Simulation summary

Q: What does DFT-r2SCAN give for a substitutional C impurity at the N site in beta-silicon nitride (charge 0, C3h symmetry, atom: the defect's C, with 3 Si as neighbours)?
A: The single-atom (Einstein) wavenumber (stiffest axis, with all other atoms held) is 906 cm-1, the single-atom (Einstein) wavenumber (middle axis, with all other atoms held) is 906 cm-1 and the single-atom (Einstein) wavenumber (softest axis, with all other atoms held) is 435 cm-1.

Task: estimate the DFT-r2SCAN result for O on C's site next to O on C's site in 4H-SiC in P63mc (4H polytype, charge +2, C1 symmetry, atom: the defect's O with the shorter distance to its nearest Si, with 3 Si as neighbours).
Answer: single-atom (Einstein) wavenumber (stiffest axis, with all other atoms held) 587 cm-1, single-atom (Einstein) wavenumber (middle axis, with all other atoms held) 535 cm-1 and single-atom (Einstein) wavenumber (softest axis, with all other atoms held) 344 cm-1

Task: estimate the DFT-r2SCAN result for C on Si's site next to interstitial K in α-quartz SiO2 in P3221 (charge 0, C1 symmetry, atom: the defect's C, with 3 O and 1 K as neighbours).
Answer: single-atom (Einstein) wavenumber (stiffest axis, with all other atoms held) 1077 cm-1, single-atom (Einstein) wavenumber (middle axis, with all other atoms held) 924 cm-1 and single-atom (Einstein) wavenumber (softest axis, with all other atoms held) 753 cm-1

Task: estimate the DFT-r2SCAN result for the complex formed by the N interstitial and a substitutional Si impurity at the Hf site in monoclinic hafnia in No. 14 (charge +1, C1 symmetry, atom: the defect's N, with 2 O, 1 Si and 2 Hf as neighbours).
Answer: single-atom (Einstein) wavenumber (stiffest axis, with all other atoms held) 823 cm-1, single-atom (Einstein) wavenumber (middle axis, with all other atoms held) 639 cm-1 and single-atom (Einstein) wavenumber (softest axis, with all other atoms held) 571 cm-1